Calculated properties

According to r2SCAN+rVV10, a surface N atom (bonded to 2 H and Si, and to Hf of the adsorbate; 0.1 Å above the adsorbate-free surface's top heavy atom) beside the adsorbed product of the step N-Hf(NH2)(NEtMe)2* + NH3 → N-Hf(NH2)2(NEtMe)* + HNEtMe (earlier: Hf(NEtMe)4 binds at N-H and loses NEtMe as HNEtMe, then NH3 replaces the grafted group's NEtMe with NH2, releasing HNEtMe) on NH$_{2}$/NH-terminated β-Si$_{3}$N$_{4}$(0001) with 6.0 NH$_{2}$ nm⁻² and 6.0 NH nm⁻² (adsorption density 0.67 nm⁻²) (remark: the product may have lower forms) has a N-H bond length (min) of 1.01 Å, a longest N-H bond distance of 1.02 Å, a d(N–Si) of 1.76 Å and an interatomic distance of the N-Hf bond (substrate to adsorbate) of 2.59 Å.